Calculated properties

orthorhombic Cu₂SiS₃ (Cmc2₁, no. 36), -2% (001) biaxial strain
functional: SevenNet-l3i5 (machine-learned potential)
energy relative to the unstrained cell: 6.751 meV/atom
mean in-plane stress, positive in tension: -3.093 GPa

trigonal Ba₂CaSe₃ (P-3m1, no. 164)
functional: PBEsol
remark: without LO-TO splitting
highest zone-center phonon frequency: 213 cm⁻¹